Task: estimate the HSEsol result for Au$_3$LaSr (space group Cmcm, no. 63).
Answer: theoretical band gap 0.00 eV

Q: What does DFT-HSE06 give for Zn$_2$Hg$_2$CdTe$_5$ (space group C2, no. 5)?
A: The theoretical band gap is 1.05 eV.

Q: What does HSE12s give for Au$_2$Pd$_2$Mo(10$\bar{1}$0) surface (space group P$\bar{3}$m1, no. 164) (film 4.8 angstroms in thickness)?
A: The theoretical band gap is 0.00 eV.

Q: What does DFT-HSE06 give for Ni3Si (space group I4/mmm)?
A: The theoretical band gap is 0.00 eV.
Measurements on Ni3Si (Pm-3m) find a band gap of 0 eV (metallic, no gap).

Task: estimate the DFT-r2SCAN result for BiCuBa(11$\bar{2}$0) surface (space group P$\bar{6}$m2, no. 187) (film 9.3 angstroms in thickness).
Answer: theoretical band gap 0.57 eV

Task: estimate the DFT-r2SCAN result for Sn2Ge6Se6TeS (space group Imm2).
Answer: theoretical band gap 0.49 eV

Q: What does DFT-HSE06 give for Cd$_3$MgSTe$_3$(11$\bar{2}$0) surface (space group R3m, no. 160) (film 4.5 angstroms in thickness)?
A: The theoretical band gap is 3.05 eV.

Q: What does DFT-PBEsol give for GaAgSTe(010) surface (space group Cc, no. 9) (film 8.4 angstroms in thickness)?
A: The theoretical band gap is 1.39 eV.

Q: What does HSEsol+SOC give for a (100) film of Sr4Sb2N (about 10 Å thick (on the ordered crystal's own axes), with P for the outermost Sb)?
A: The theoretical band gap is 0.00 eV.

Q: What does HSEsol give for ZnNb$_2$Hf$_2$(110) surface (space group I4/mmm, no. 139) (film 9.4 angstroms in thickness)?
A: The theoretical band gap is 0.00 eV.

Q: What does DFT-r2SCAN give for CoAgCs$_2$I$_4$Cl$_2$ (space group C2/m, no. 12)?
A: The theoretical band gap is 0.63 eV.

Q: What does DFT-HSE06 give for a (101) slab of ZnRh$_5$ (thickness ≈ 10 Å, indexed as {331} in the underlying cubic cell, Ir substituted for the outermost Rh)?
A: The theoretical band gap is 0.00 eV.